When a Zn atom (bonded to 3 O and 1 H; to 4 O without the defect; 1.90 Å from the defect) at an O vacancy holding two H (charge +2; as one H on metal and a hydroxyl; the missing O was bonded to 2 Ga and 1 Zn; nearest metals Ga at 1.7 Å, Zn at 2.0 Å, Ga at 2.9 Å, Zn at 3.0 Å and Ga at 3.3 Å) in amorphous ternary oxide containing gallium and zinc in a mole ratio of 1 to 5 is calculated with DFT (r2SCAN) (remark: such values missed their lab check; a learned potential made the glass), the quadrupole coupling C_Q of ⁶⁷Zn is 27.2 MHz and the field-gradient asymmetry η is 0.58.